Simulation summary

Compound  Space group  Theory  Result
Mo3Tc  Fm-3m  derived from r2SCAN and from Eliashberg theory (on PBEsol's linear response)  thermodynamic critical field μ₀H_c(T = 0 K) 437 mT
ThPtAl  P$\bar{6}$2m, hexagonal  DFT (r2SCAN)  E$_{f}$ -1.15 eV/atom
SrIr$_{2}$Ge  R$\bar{3}$m, rhombohedral  DFT (r2SCAN)  V/N 22.3 Å³/atom
lithium mercury tin telluride Li2HgSnTe4  I-4, tetragonal  r2SCAN with spin-orbit coupling  Δ$_{SO}$ (r2SCAN+SOC) 0.794 eV; valence-band-edge spin splitting calculated with r²SCAN 1 meV; valence-band-edge Rashba constant calculated with r²SCAN 0.09 eV Å; single-axis spin fraction at the valence band edge in r²SCAN 50 %; overall uniaxial spin fraction at the valence band maximum in r²SCAN 50 %
CsPdH4  P4/mmm  r2SCAN+rVV10  intraband plasma frequency maximised over crystal directions 5.90 eV
ZrSnSe$_{4}$  Cmc2$_{1}$, orthorhombic  r2SCAN+rVV10  calculated energy gap 0.68 eV
CaGeN$_{2}$  Pna2$_{1}$, orthorhombic  DFT (LDA)  calculated energy gap 3.20 eV
TlAgTe  Pnma, orthorhombic  DFT-PBEsol  total magnetic moment per atom 0.00 μB/atom
Li$_{2}$Th(CN$_{2}$)$_{3}$  P3$_{1}$12, trigonal  hybrid DFT (HSE06)  calculated energy gap 4.83 eV
CuF$_{3}$  R$\bar{3}$c, rhombohedral  DFT (r2SCAN)  V/N 11.1 Å³/atom
Ca$_{2}$Tl$_{2}$N  P$\bar{3}$m1, trigonal  r2SCAN+rVV10  density 7.21 g cm⁻³; E$_{compound}$ − E$_{competing}$ phases -33 meV atom⁻¹; cohesion energy 3.48 eV/atom; density of states at the Fermi level 0.30 per eV per atom
Pd$_{3}$Si  R$\bar{3}$c, rhombohedral  DFT (r2SCAN)  bandwidth of hyperbolic dispersion 0.00 eV; chroma C* 6; color coordinate L* 82; CIELAB red–green component 2; yellowness (b*) 6; minimum ħω_p over polarizations 2.09 eV